Computed values

* ScAl2AsTe3 [P3m1]: r²SCAN+rVV10 atomic volume 28.6 Å³/atom
* orthorhombic Ta₄Hf₂LuN₈ [Cmcm]: DFT-r2SCAN atomic volume 11.6 Å³/atom
* MoGeSi [P4/nmm]: DFT-r2SCAN atomic volume 15.0 Å³/atom
* trigonal Mg₉Sc₉KB₃₀ [P31m]: r²SCAN+rVV10 atomic volume 12.6 Å³/atom
* hexagonal W₃VC₄ [P6₃/mmc]: DFT-r2SCAN atomic volume 10.0 Å³/atom
* monoclinic SrIn₂P₄S₁₂ [P2]: r²SCAN+rVV10 atomic volume 24.0 Å³/atom
* trigonal GaTm₂SiSe₄ [P3̄m1]: DFT-r2SCAN atomic volume 26.6 Å³/atom
* tetragonal ScLaGe [I4/mmm], NSP calculation: DFT-r2SCAN atomic volume 25.9 Å³/atom
* tetragonal Al₅Ga₂Ru₆Li₄ [I4/mmm]: r²SCAN+rVV10 atomic volume 14.6 Å³/atom
* tetragonal AlNiCo₅W [P4/mmm]: DFT-r2SCAN atomic volume 11.5 Å³/atom
* orthorhombic AlInN₂ [Pna2₁]: DFT-r2SCAN atomic volume 12.7 Å³/atom
* trigonal Au₄Li₅ [P3̄m1]: DFT (LDA) atomic volume 13.8 Å³/atom
* monoclinic In₃₁CuP₃₁At [Cm]: r²SCAN+rVV10 atomic volume 25.6 Å³/atom
* cubic AlIrW [F4̄3m]: DFT-r2SCAN atomic volume 17.2 Å³/atom
* cubic GaZr₃ [Pm3̄n]: DFT-r2SCAN atomic volume 20.8 Å³/atom
* orthorhombic Al₃Fe₂Mn [Pmmm]: DFT-r2SCAN atomic volume 13.2 Å³/atom